Relaxed structures from a DFT study of the aqueous cleavage of the Ta-O bond of TaO(OH)2-OTaO(OH)2 (a cluster model of Ta2O5) by oxalic acid; 3 further explicit waters

They can include metastable forms and fragments. Learned potentials proposed many of the starting structures.

The reactants' complex (2 C, 12 H, 14 O and 2 Ta atoms, singlet), relaxed in B3LYP-D4 in a continuum of water:
30
pbc="F F F"
O 2.335 1.878 2.688
Ta 0.573 1.542 2.012
O -1.283 1.287 0.862
O -0.154 0.793 3.615
O 0.918 -0.166 1.145
Ta 0.731 -1.999 0.655
O 1.224 -2.178 -1.05
O 1.803 -3.108 1.799
O -1.081 -2.526 0.829
O -1.222 0.201 -1.481
C -0.228 0.298 -2.25
O 0.76 1.053 -2.124
C -0.247 -0.603 -3.498
O 0.324 -1.779 -3.386
O -0.769 -0.223 -4.534
O -0.14 3.311 2.29
O 1.31 2.301 0.072
O -2.742 -2.048 -1.181
H -1.909 2.027 0.82
H -0.165 -0.15 3.841
H 2.56 -3.642 1.509
H -1.749 -2.438 0.083
H 1.054 1.818 -0.785
H 0.706 -1.952 -2.444
H -0.806 3.854 1.844
H -1.239 0.877 -0.068
H 3.099 2.199 2.186
H 1.21 3.253 -0.09
H -2.256 -1.225 -1.431
H -2.618 -2.653 -1.928

The products' complex (2 C, 12 H, 14 O and 2 Ta atoms, singlet), relaxed in B3LYP-D4 in a continuum of water:
30
pbc="F F F"
O -0.157 1.687 3.693
Ta 0.883 1.139 2.17
O 1.865 0.381 0.266
O 1.015 2.823 1.239
O -0.945 1.032 0.906
Ta -1.131 -2.388 -0.657
O -2.18 -1.356 0.304
O -1.954 -4.126 -0.791
O 0.306 -2.776 0.61
O -1.717 -1.996 -2.626
C -1.129 -1.102 -3.364
O -1.432 -0.8 -4.504
C 0.042 -0.413 -2.611
O 0.266 -0.968 -1.459
O 0.633 0.554 -3.066
O 0.57 -0.726 2.37
O 2.652 1.26 2.926
O -0.32 2.614 -1.202
H 2.288 1.068 -0.273
H 0.702 3.001 0.328
H -2.855 -4.337 -0.502
H 1.166 -3.121 0.322
H -0.905 1.548 0.061
H 0.092 2.092 -1.917
H 0.477 -1.493 1.754
H 1.296 -0.141 -0.357
H -0.312 2.614 3.934
H 3.1 0.523 3.367
H -1.396 0.171 0.722
H -0.92 3.236 -1.641

An intermediate (2 C, 12 H, 14 O and 2 Ta atoms, singlet), relaxed in B3LYP-D4 in a continuum of water:
30
pbc="F F F"
O -1.606 -2.723 -0.548
Ta -2.009 -1.158 0.429
O -2.772 -1.898 2.035
O -3.667 -0.708 -0.419
O -0.835 -0.057 -0.685
Ta 0.567 1.171 -0.995
O 1.519 0.018 -2.257
O -0.084 2.296 0.509
O -0.112 2.344 -2.365
O 2.407 2.197 -0.734
C 3.296 1.819 0.127
O 4.379 2.351 0.322
C 2.852 0.562 0.94
O 3.558 0.083 1.816
O 1.692 0.129 0.57
O 0.442 -2.598 -2.236
O -0.148 -1.411 1.62
O -2.056 0.795 1.524
H -2.514 -1.901 2.968
H -4.343 -0.106 -0.07
H 0.44 2.903 1.05
H -0.616 3.152 -2.183
H -2.128 0.789 2.492
H -0.859 -2.729 -1.222
H 0.807 -1.683 -2.264
H 0.219 -2.81 -3.155
H 0.651 -0.879 1.344
H -0.204 -1.381 2.588
H -1.337 1.448 1.274
H 2.461 -0.015 -2.477

An intermediate (2 C, 12 H, 14 O and 2 Ta atoms, singlet), relaxed in B3LYP-D4 in a continuum of water:
30
pbc="F F F"
O 1.235 0.491 -2.292
Ta -0.686 0.152 -2.013
O -0.552 2.341 -1.65
O -1.042 0.27 -3.907
O -0.288 0.143 0.107
Ta 1.181 -0.698 1.371
O 1.514 1.013 2.201
O 2.321 -0.603 -0.134
O 2.299 -1.764 2.493
O 0.191 -2.487 0.812
C -0.873 -2.888 1.443
O -1.506 -3.901 1.2
C -1.294 -1.903 2.578
O -0.512 -0.874 2.654
O -2.264 -2.127 3.286
O -0.542 -1.752 -1.903
O -2.531 0.428 -1.538
O 1.275 2.988 0.114
H -1.374 2.808 -1.43
H -1.935 0.315 -4.282
H 2.071 -0.217 -1.018
H 2.367 -2.711 2.679
H -1.059 0.454 0.607
H 1.166 3.858 0.527
H -0.274 -2.203 -1.078
H 0.136 2.622 -0.962
H 1.636 1.362 -2.432
H -3.081 1.187 -1.3
H 1.088 1.344 3.007
H 1.332 2.351 0.859

An intermediate (2 C, 12 H, 14 O and 2 Ta atoms, singlet), relaxed in B3LYP-D4 in a continuum of water:
30
pbc="F F F"
O 1.508 1.58 3.222
Ta 0.645 1.969 1.561
O -0.257 2.406 -0.415
O -1.038 2.464 2.354
O 0.251 0.16 1.056
Ta 0.679 -1.424 0.019
O 2.379 -1.062 -0.365
O 0.281 -3.121 -1.28
O 0.948 -2.693 1.465
O -1.803 0.87 -1.962
C -1.284 -0.232 -2.142
O -0.133 -0.555 -1.661
C -2.008 -1.322 -3.003
O -1.538 -2.496 -2.934
O -2.981 -0.95 -3.677
O 1.374 3.752 1.351
O 2.461 1.51 0.359
O -1.654 -1.797 0.406
H -0.421 3.328 -0.669
H -1.825 2.713 1.846
H 0.099 -3.987 -0.88
H 0.201 -3.155 1.876
H 3.306 1.962 0.507
H -0.456 -2.908 -1.977
H 1.975 4.109 0.682
H -0.855 1.819 -0.963
H 1.523 0.712 3.655
H 2.629 0.57 0.066
H -1.996 -1.542 1.278
H -2.011 -2.681 0.225

An intermediate (2 C, 12 H, 14 O and 2 Ta atoms, singlet), relaxed in B3LYP-D4 in a continuum of water:
30
pbc="F F F"
O 0.81 1.624 1.567
Ta -0.111 2.073 -0.427
O 0.793 3.764 -0.215
O -0.743 2.423 -2.208
O -0.282 0.157 -0.459
Ta 0.029 -1.696 -0.936
O 1.628 -1.013 -1.885
O 1.247 -1.616 0.961
O 0.677 -3.497 -1.013
O -2.522 0.381 2.146
C -1.665 -0.524 2.123
O -0.476 -0.446 2.563
C -2.083 -1.875 1.497
O -1.449 -2.238 0.426
O -2.979 -2.535 2.016
O -1.724 2.451 0.522
O -1.188 -1.83 -2.404
O 1.913 1.464 -1.137
H 1.721 4.003 -0.077
H -1.266 1.794 -2.728
H 0.692 -1.24 1.707
H 1.337 -4.093 -0.634
H 0.923 2.384 2.16
H -1.813 -1.145 -2.689
H -2.088 1.811 1.18
H 1.955 0.533 -1.515
H 0.329 0.911 2.081
H 1.592 -2.469 1.27
H 2.324 -1.617 -2.181
H 2.417 2.061 -1.711

The products' complex (2 C, 12 H, 14 O and 2 Ta atoms, singlet), relaxed in B3LYP-D4 in a continuum of water:
30
pbc="F F F"
O -0.426 2.482 3.371
Ta 0.771 1.762 2.05
O 1.971 0.822 0.37
O 1.073 3.369 1.022
O -0.879 1.537 0.597
Ta -0.761 -2.178 -0.841
O -1.897 -0.775 0.016
O -2.196 -3.446 -0.596
O 0.302 -2.252 0.796
O -1.511 -1.457 -2.689
C -1.004 -0.422 -3.274
O -1.388 0.075 -4.323
C 0.204 0.174 -2.49
O 0.482 -0.511 -1.422
O 0.79 1.175 -2.869
O 0.369 -0.063 2.37
O 2.432 1.898 3.022
O 0.287 -3.415 -1.815
H 2.504 1.446 -0.149
H 1.05 3.549 0.071
H -3.034 -3.217 -0.167
H 1.19 -2.642 0.802
H -0.888 2.082 -0.205
H -2.856 -0.712 -0.099
H 0.315 -0.879 1.81
H 1.448 0.292 -0.292
H -0.545 3.432 3.531
H 2.793 1.177 3.561
H -1.28 0.635 0.366
H 0.682 -3.935 -2.524

The reactants' complex (2 C, 12 H, 14 O and 2 Ta atoms, singlet), relaxed in B3LYP-D4 in a continuum of water:
30
pbc="F F F"
O 0.11 3.368 2.06
Ta 0.787 1.846 1.102
O 0.808 2.557 -0.65
O 0.325 0.816 3.016
O 0.978 -0.03 0.576
Ta 0.319 -1.802 0.457
O 1.006 -1.981 -1.422
O 1.394 -3.339 0.962
O -1.444 -2.111 -0.183
O -1.826 0.192 -1.557
C -1.048 0.352 -2.539
O -0.226 1.274 -2.718
C -1.154 -0.705 -3.654
O -0.443 -1.801 -3.522
O -1.877 -0.514 -4.62
O -1.369 1.378 0.727
O 2.628 2.127 1.57
O -0.155 -1.658 2.387
H -0.299 1.225 3.637
H 0.089 -0.161 2.932
H 1.775 -3.875 0.25
H -1.814 -1.381 -0.743
H -1.971 2.133 0.824
H 0.131 -1.842 -2.671
H -1.564 0.963 -0.174
H 0.372 2.128 -1.445
H -0.474 3.479 2.824
H 3.373 1.611 1.226
H 1.944 -1.864 -1.637
H -0.376 -2.386 2.987
